According to DFT (r2SCAN), CaTi4S8 in R-3m has an average Bader volume of Ca of 11.9 Å^3, an average Bader volume of Ti of 9.3 Å^3 and an average Bader volume of S of 26.6 Å^3.
According to DFT (r2SCAN), YbPS4 in No. 142 has a ΔE_hull of 0.0 meV atom⁻¹, a cohesive energy (E_coh) of 3.93 eV per atom, a crystal density of 4.04 g/cm³ and an E_form (SOC) of -1.067 eV per atom.
According to DFT (r2SCAN), BaCaAu4Sn2 in No. 166 has a mean net atomic charge of Ba from Bader analysis of 1.35 e, a mean net atomic charge of Ca from Bader analysis of 1.40 e, a mean net atomic charge of Au from Bader analysis of -0.86 e and a mean net atomic charge of Sn from Bader analysis of 0.34 e.
At the DFT (r2SCAN) level, AgAuSe2 in C2/m shows an average Bader volume of Ag of 21.3 Å^3, an average Bader volume of Au of 22.8 Å^3 and an average Bader volume of Se of 24.4 Å^3.
At the DFT (r2SCAN) level, Sc5Co2Au in I4/mcm shows a bare intraband plasma frequency ħω_p of 1.76 eV, a smallest principal Drude plasma energy ħω_p of 1.56 eV, a lowest plasmon frequency of 12.67 eV, a Q_LSP (−ε′/ε″) at 633 nm of 0.16, a solar absorptivity of the opaque material of 40 % and a VLT (10 nm film) of 25 %.
At the hybrid DFT (HSE06) level, MgNiF6 in R-3m shows a calculated minimum direct energy gap of 4.32 eV and a calculated energy gap including spin-orbit interaction of 4.23 eV.
According to r2SCAN+rVV10, Sc2Se3 in P21/m has a bulk modulus of 48 GPa.
At the r2SCAN+rVV10 level, BaCeAgSeS2 in No. 63 shows a principal component of the electric field gradient at the silver site of 3.75 ×10²¹ V/m², a η of the EFG at Ag of 0.89, a principal component of the electric field gradient at the barium site of -3.17 ×10²¹ V/m², a η of the EFG at Ba of 0.63, a Ba NQCC (absolute value) of 18.1 MHz and a highest Ba NQR frequency of 9.63 MHz.
According to hybrid DFT (HSE06), rubidium hexafluorotungstate(V) in No. 2 has a calculated band-gap energy of 2.05 eV.
At the r2SCAN+rVV10 level, Tm2NCl3 in No. 12 shows a per-atom electron population of the occupied Tm(5d) states of 1.4, a thulium 5d band centre (filled states only, valence band top at zero) of -2.77 eV, a per-atom electron population of the occupied N(2p) states of 4.1, a nitrogen 2p band centre (filled states only, valence band top at zero) of -1.16 eV, a per-atom electron population of the occupied Cl(3p) states of 5.4 and a chlorine 3p band centre (filled states only, valence band top at zero) of -3.53 eV.
At the DFT (r2SCAN) level, CrMn2Ru in Fm-3m (remark: metallic, and in good metals electrons carry most of the heat) shows a bulk/shear modulus ratio of 1.78, a longitudinal sound velocity v_L of 5.63 km s⁻¹, a transverse acoustic velocity of 3.19 km s⁻¹, a Debye-averaged speed of sound of 3.55 km s⁻¹, a θ_D of 441 K and a minimum lattice contribution to the thermal conductivity of 1.2 W m-1 K-1.
At the hybrid DFT (HSE06) level, C10H9I3N2 in No. 2 shows a calculated minimum direct energy gap of 2.15 eV, a calculated energy gap including spin-orbit interaction of 1.98 eV and a calculated smallest same-k valence-to-conduction gap with SOC of 2.00 eV.
According to hybrid DFT (HSE06), Sr2Pb2SmCu3O8 in No. 123 (remark: 4f levels left out) has a calculated minimum direct energy gap of 2.24 eV and a calculated energy gap including spin-orbit interaction of 2.19 eV.
According to DFT (r2SCAN), ScNi2Ir in P4/mmm has a nearest-neighbour spacing d(Ni–Ni) of 2.66 Å and a nearest-neighbour bond length d(Sc–Ir) of 2.66 Å.
According to DFT (r2SCAN), LaIrAsF in P4/nmm has a volume per atom of 17.8 A^3/atom.
At the r2SCAN+rVV10 level, MnTiTe4 in P2/m shows a Ti NQCC (absolute value) of 11.6 MHz and a highest Ti NQR frequency of 2.28 MHz.